Sc₃AgC [Imma] | r²SCAN | reflectance dip wavelength: 720 nm | reflectivity at the dip wavelength: 36 %
BaYMn2O5 [P4/mmm] | r²SCAN+U | fractional change in magnetic moment per fractional change in volume: 0.24 | bulk modulus: 129 GPa
PaBr11 [P-1] | r²SCAN+rVV10 | shear modulus G: 4.6 GPa | modulus of elasticity: 12.2 GPa | Poisson's coefficient ν: 0.32 | density: 4.33 g/cm^3 | bulk modulus: 11.1 GPa | universal anisotropy index (5G_V/GR + KV/KR − 6): 2.5
K6LiFe24S26Cl [Pmm2] | r²SCAN | E_form: -0.8 eV per atom
SrPdAg [Cmcm] | r²SCAN | width of the hyperbolic region: 0.00 eV | average interband ε₂ between 800 and 2500 nm: 20
LaZn₉Ga₃ [C2/m] | r²SCAN | mean Bader atomic volume of lanthanum: 22.3 Å3 | mean Bader atomic volume of zinc: 15.5 Å3 | mean Bader atomic volume of gallium: 17.4 Å3
double perovskite Ca₂LaNbO₆ | r²SCAN+SOC | magnitude of the valence-band spin splitting: 0.00 meV | valence-band linear Rashba/Dresselhaus spin-splitting coefficient: 0.00 eV Å | energy separation of the spin-split conduction bands: 0.00 meV | conduction-band spin-splitting coefficient α: 0.00 eV Å
SiO₂ [C2/m] | r²SCAN shifted to the HSE06 gap | direct absorption onset at α = 1 μm⁻¹: 9.13 eV | theoretical absorption onset energy minus bandgap: 1.49 eV | direct absorption onset at α = 10 μm⁻¹: 9.49 eV | absorption coefficient at 589 nm from direct transitions: 0.00 per μm | ideal PCE at 0.5 μm absorber thickness (direct transitions only): 0.0 %
C₃H₁₄FGe₂InN₂O₇ [P-1] | r²SCAN+rVV10 | electron occupation of the 5p subshell per indium atom: 0.8 | occupied In 5p band center relative to the valence band maximum: -2.73 eV | electron occupation of the 4s subshell per germanium atom: 0.5 | occupied Ge 4s band center relative to the valence band maximum: -7.18 eV | electron occupation of the 4p subshell per germanium atom: 1.0 | occupied Ge 4p band center relative to the valence band maximum: -3.98 eV
Pd₂Au₆Ga [P-1] | r²SCAN | worst-axis resistivity scaling figure of merit ρ0 × λ: 11.5 ×10⁻¹⁶ Ω m²
AcSAt [R-3m] | r²SCAN+rVV10 | electron effective mass m*: 1.20 m_0
RbP₅ [Pmc2₁] | r²SCAN+SOC | magnitude of the valence-band spin splitting: 0.00 meV | energy separation of the spin-split conduction bands: 0.00 meV
Fe₃₈O₃₉ [P-1] | r²SCAN+U | net spin moment: 0.0 μB/atom
Cu₂ZnGeSe₂S₂ [Fmm2] | r²SCAN shifted to the HSE06 gap | zero-frequency electronic refractive index: 2.88 | electronic contribution to the dielectric constant: 8.28 | n at 589 nm: 3.27 | long-wavelength birefringence: 0.185 | birefringence value (Δn) at λ = 589 nm: 0.388 | direct absorption onset at α = 1 μm⁻¹: 1.21 eV
Y₂AgAu [P4/mmm] | r²SCAN | interband imaginary permittivity ε″ at 3 eV: 5.5 | interband imaginary permittivity ε″ at 5 eV: 5.9
Zr₂Ti₂SbAs [I4mm] | r²SCAN | real permittivity ε′ at 633 nm: 1.4 | ε2 at 633 nm: 19
CdGa₂Se₃S [P1] | r²SCAN+rVV10 | E_hull: 3 meV atom⁻¹ | E_coh per atom: 3.41 eV per atom | density: 5.00 g/cm^3
Ta₄Mo₃Mn [P4/mmm] | r²SCAN | mean Bader atomic volume of tantalum: 15.3 Å3 | mean Bader atomic volume of molybdenum: 17.5 Å3 | mean Bader atomic volume of manganese: 14.6 Å3
Na₂MgZnBi₂ [Ibam] | r²SCAN+rVV10 | average Bader charge of Na: 0.82 e | average Bader charge of Mg: 1.52 e | average Bader charge of Zn: 0.16 e | average Bader charge of Bi: -1.66 e
Pd₂CuZn₃ [P-3m1] | r²SCAN | reflectance at 450 nm: 46 % | reflectance at 550 nm: 71 % | reflectance at 633 nm: 86 % | reflectance at 650 nm: 89 %
Ta₂NbGe [Cmcm] | r²SCAN | interband imaginary permittivity ε″ at 0.5 eV: 58 | interband imaginary permittivity ε″ at 0.75 eV: 45 | interband imaginary permittivity ε″ at 1 eV: 37 | interband imaginary permittivity ε″ at 1.25 eV: 32 | interband imaginary permittivity ε″ at 1.5 eV: 28 | interband imaginary permittivity ε″ at 2 eV: 23
K₂SiN₂ [Ibam] | r²SCAN | E_form: -0.7 eV per atom
Mg2In8Sn [C2/m] | r²SCAN | plasma frequency ωp: 6.42 eV | root-mean-square Fermi velocity: 9.95 ×10⁵ m/s | ρ0λ product: 12.5 ×10⁻¹⁶ Ω m² | lowest plasma frequency ωp: 5.96 eV | ωp,max: 7.12 eV | best-axis ρλ: 10.6 ×10⁻¹⁶ Ω m²
Tb₂Ti₃Si₄ [P4₁2₁2] | r²SCAN | E_form: -0.9 eV per atom
Ba₃Zn₂Si₂ [C2/m] | r²SCAN | plasma frequency ωp: 2.04 eV | root-mean-square Fermi velocity: 2.82 ×10⁵ m/s | ρ0λ product: 37.4 ×10⁻¹⁶ Ω m² | lowest plasma frequency ωp: 1.52 eV | ωp,max: 2.57 eV | best-axis ρλ: 24.0 ×10⁻¹⁶ Ω m²
USiAsO [Pmmn] | r²SCAN | atomic volume: 18 Å³/atom
Sc3Zr2NbN6 [C2/m] | r²SCAN | shear modulus G: 170 GPa | modulus of elasticity: 414 GPa | Poisson's coefficient ν: 0.22 | density: 5.98 g/cm^3 | bulk modulus: 246 GPa | universal anisotropy index (5G_V/GR + KV/KR − 6): 0.07
CsMnGa2(PO4)3·2H2O [C2/c] | r²SCAN+U shifted to the HSE06 gap | direct absorption onset at α = 1 μm⁻¹: 6.35 eV | theoretical absorption onset energy minus bandgap: 1.43 eV | direct absorption onset at α = 10 μm⁻¹: 7.92 eV | absorption coefficient at 589 nm from direct transitions: 0.00 per μm | ideal PCE at 0.5 μm absorber thickness (direct transitions only): 0.0 %
Mg₁₅Ag [P-6m2] | r²SCAN | plasma frequency ωp: 5.81 eV | root-mean-square Fermi velocity: 9.01 ×10⁵ m/s | ρ0λ product: 14.2 ×10⁻¹⁶ Ω m² | lowest plasma frequency ωp: 5.77 eV | ωp,max: 5.88 eV | best-axis ρλ: 13.7 ×10⁻¹⁶ Ω m²
SrAg₂GaS₄ [I-42m] | r²SCAN | volume-normalised absorption cross-section of a small spherical particle in water over 400–700 nm: 5.6 μm²/μm³ | volume-normalised absorption cross-section of a small spherical particle in water over 700–1350 nm: 9.1 μm²/μm³
CsFeAlH₆ [P312] | r²SCAN | energy separation between the two highest valence bands: 0.15 eV
Ca2ZnN2 [C2/m] | r²SCAN | E_hull: 100 meV atom⁻¹ | E_coh per atom: 3.81 eV per atom | density: 3.53 g/cm^3